crystal, space group, system, functional, remark, result
HgAsP, R3m, -, r²SCAN+rVV10, -, calculated least direct gap with spin-orbit coupling 1.36 eV
Lu2Ti2O7, C2/m, negative charge carriers (e⁻), HSE06+SOC, "The electrons are so heavy that they may hop rather than move in bands, which the calculation assumes", Seebeck coefficient at 300 K (doping 1e+18 per cm³) -784 μV/K; Seebeck coefficient at 300 K (doping 1e+19 per cm³) -586 μV/K; Seebeck coefficient at 300 K (doping 1e+20 per cm³) -388 μV/K; Seebeck coefficient at 300 K (doping 1e+21 per cm³) -195 μV/K
Ba3SrMg2Si4O14, Cm, -, DFT (r2SCAN), -, elastic constant (C44) 42.9 GPa; elastic constant (C55) 45.3 GPa; elastic constant (C66) 41.9 GPa; elastic constant (C15) -0.3 GPa; elastic constant (C25) -1.2 GPa; elastic constant (C35) -1.9 GPa
Na3Ga(HPO4)(PO4)(OH), C2/m, holes, HSE06+SOC, "The holes are so heavy that they may hop rather than move in bands, which the calculation assumes", Seebeck coefficient at 900 K (doping 1e+18 per cm³) 814 μV/K; Seebeck coefficient at 900 K (doping 1e+19 per cm³) 616 μV/K; Seebeck coefficient at 900 K (doping 1e+20 per cm³) 418 μV/K; Seebeck coefficient at 900 K (doping 1e+21 per cm³) 223 μV/K
BaLaAgTe2Se, Cmcm, holes, r²SCAN+SOC, -, Seebeck coefficient at 300 K (doping 1e+18 per cm³) 472 μV/K; Seebeck coefficient at 300 K (doping 1e+19 per cm³) 282 μV/K; Seebeck coefficient at 300 K (doping 1e+20 per cm³) 130 μV/K; Seebeck coefficient at 300 K (doping 1e+21 per cm³) 33 μV/K
InAlS3, Cmc21, -, r²SCAN+rVV10 and r²SCAN, -, elastic constant (C44) 6.3 GPa; elastic constant (C55) 31.1 GPa; elastic constant (C66) 17.3 GPa
LiAuF6, R-3, -, DFT (r2SCAN), -, electron Frohlich coupling 7.63; hole Frohlich coupling 5.25; hole polaron binding 312 meV; mean longitudinal polar phonon 55 meV
Cu2HgSnSe4, Pmn21, at T = 300 K, r²SCAN+rVV10, -, frequency below which heat is carried (50%) 22 cm-1; frequency below which heat is carried (90%) 84 cm-1
Ba3Cu2O5, Immm, -, DFT (r2SCAN), -, percent change of axes for 1 percent of volume (a) 0.40; percent change of axes for 1 percent of volume (b) 0.32; percent change of axes for 1 percent of volume (c) 0.27
half-Heusler ScPdSb, F-43m, -, DFT (r2SCAN), -, largest shear thickness coupling k2 0.2 %; largest clamped film e31f 0.16 C/m²; largest harvesting figure 0.1 GPa
FeCo3Al4, P4/mmm, -, DFT (r2SCAN), -, highest mode slope 3.9 cm-1/GPa; highest mode Gruneisen parameter 1.56; least Gruneisen parameter of modes from 50 cm-1 1.42; bulk modulus 161 GPa
Sr2Ni(PO4)2, P21/c, -, r²SCAN+U and HSE06, -, electronic permittivity 2.72; ionic permittivity 5.62; refractive index 1.65; birefringence 0.030; reflectance below the gap 0.060; electronic polarisability 15.2 Å³ per formula unit
2H-SiC, P63mc, p-type conduction, r²SCAN+SOC, -, Seebeck coefficient at 900 K (doping 1e+18 per cm³) 734 μV/K; Seebeck coefficient at 900 K (doping 1e+19 per cm³) 535 μV/K; Seebeck coefficient at 900 K (doping 1e+20 per cm³) 339 μV/K; Seebeck coefficient at 900 K (doping 1e+21 per cm³) 158 μV/K
SrYAgSe2S, Cmcm, negative charge carriers (e⁻), r²SCAN+SOC, -, highest power factor over relaxation time (300 K) 3.9 ×10¹⁰ W/(m K² s); highest power factor over relaxation time (600 K) 12 ×10¹⁰ W/(m K² s); highest power factor over relaxation time (900 K) 23 ×10¹⁰ W/(m K² s)
Na4Cd2Si3O10, C2/c, -, DFT (r2SCAN), -, mean on site force constant (Na) 64 N/m; mean on site force constant (Cd) 149 N/m; mean on site force constant (Si) 728 N/m; mean on site force constant (O) 290 N/m
scotlandite (PbSO3), -, -, DFT (r2SCAN), -, strongest infrared line 901 cm-1; strongest infrared line's intensity 1130 km/mol; total infrared intensity 3491 km/mol; highest polar longitudinal frequency 1004 cm-1